First-principles data

Formula & Case & Theory & Remark & Distance from the vacant site to Zr (the 2 nearest Zr) [Å] & Distance from the vacant site to Zr (the 3rd nearest Zr) [Å] & Distance from the vacant site to Zr (the 4th nearest Zr) [Å] & Distance from the vacant site to O (the 2 nearest O) [Å] & Distance from the vacant site to O (the 3rd nearest O) [Å] & Distance from the vacant site to O (the 4th nearest O) [Å] \\
\hline
monoclinic ZrO$_2$ & vacancy on the O sublattice, oxygen position with coordination number 4, zero net charge & HSE & a lower structure may have been missed; this charge state may not be the stable one & 2.16 & 2.25 & 2.28 & 2.52 & 2.59 & 2.61 \\